Calculated properties

r2SCAN with HSE06 band edges run on cubic diamond (carbon), substitutional lead, Δμi = 0 for all elements, relative to the elemental phases (remark: not converged with the cell's size; not checked against measurements) finished: formation energy with Fermi level in mid gap = 17.44 eV, most stable charge with Fermi level in mid gap = 0.00 e
DFT-HSE06 run on cubic diindium trioxide, interstitial chlorine atom, Δμi = 0 for all elements, relative to the elemental phases (remark: a lower state may be missing; not checked against measurements) finished: formation energy with Fermi level in mid gap = 3.44 eV, most stable charge with Fermi level in mid gap = 1 e, formation energy with Fermi level at valence band top (charge +3) = 0.94 eV, formation energy with Fermi level at valence band top (charge +1) = 2.13 eV, formation energy with Fermi level at valence band top (charge -1) = 5.63 eV
r2SCAN with HSE06 band edges run on B3 aluminium arsenide, substitutional erbium impurity at the aluminum site, Δμi = 0 for all elements, relative to the elemental phases (remark: the guest's 4f shell is frozen; not checked against measurements) finished: formation energy with Fermi level in mid gap = -0.22 eV, most stable charge with Fermi level in mid gap = 0.00 e
r2SCAN with HSE06 band edges run on cubic strontium titanium trioxide, substitutional zinc impurity at the strontium site, Δμi = 0 for all elements, relative to the elemental phases (remark: not checked against measurements) finished: formation energy with Fermi level in mid gap = 5.36 eV, most stable charge with Fermi level in mid gap = 0.00 e
r2SCAN+rVV10 with HSE06 band edges run on gamma-InSe (space group R3m), interstitial Mo, with the pure elements as reservoirs (remark: a lower state may be missing; not checked against measurements) finished: formation energy with Fermi level in mid gap = 3.09 eV, most stable charge with Fermi level in mid gap = 2 e
rev-vdW-DF2 with HSE06 band edges run on wurtzite zinc monoxide, substitutional platinum impurity at the zinc site, Δμi = 0 for all elements, relative to the elemental phases (remark: not checked against measurements) finished: formation energy with Fermi level in mid gap = 4.69 eV, most stable charge with Fermi level in mid gap = 1 e
r2SCAN with HSE06 band edges run on monoclinic ScAl₇N₈ (space group Cm), substitutional arsenic impurity at the aluminum site, atomically ordered alloy, substitution at the 2a Wyckoff site, 4 neighbouring N atoms, average site–N distance 1.91 Å, atoms exchanged with the pure elements (remark: not checked against measurements) finished: formation energy with Fermi level in mid gap = 5.31 eV, most stable charge with Fermi level in mid gap = 2 e
rev-vdW-DF2 with HSE06 band edges run on alpha-quartz germanium(IV) oxide, substitutional titanium impurity at the germanium site, Δμi = 0 for all elements, relative to the elemental phases (remark: not checked against measurements) finished: formation energy with Fermi level in mid gap = -4.23 eV, most stable charge with Fermi level in mid gap = 0.00 e
DFT-HSE06 run on zinc-blende GeSi (space group F-43m), interstitial O, with the pure elements as reservoirs (remark: a lower state may be missing; not checked against measurements) finished: formation energy with Fermi level in mid gap = -1.78 eV, most stable charge with Fermi level in mid gap = 0.00 e, formation energy with Fermi level at valence band top (charge 0) = -1.78 eV
DFT-HSE06 run on diamond cubic elemental silicon (space group Fd-3m), substitutional molybdenum, Δμi = 0 for all elements, relative to the elemental phases (remark: a hybrid suits this metal reservoir poorly; not checked against measurements) finished: formation energy with Fermi level in mid gap = 3.00 eV, most stable charge with Fermi level in mid gap = 0.00 e, formation energy with Fermi level at valence band top (charge 0) = 3.00 eV, formation energy with Fermi level at valence band top (charge -1) = 4.09 eV
rev-vdW-DF2 with HSE06 band edges run on α-gallium sesquioxide (space group R-3c), substitutional phosphorus impurity at the oxygen site, Δμi = 0 for all elements, relative to the elemental phases (remark: an unsure finite-size correction; not checked against measurements) finished: formation energy with Fermi level in mid gap = 4.79 eV, most stable charge with Fermi level in mid gap = 5 e
r2SCAN with HSE06 band edges run on α-trisilicon tetranitride (space group P31c), substitutional iridium impurity at the silicon site, 6c Wyckoff site, 4 N neighbors at an average of 1.74 Å, chemical potentials referenced to the elemental phases (Δμi = 0) (remark: not checked against measurements) finished: formation energy with Fermi level in mid gap = 7.37 eV, most stable charge with Fermi level in mid gap = 0.00 e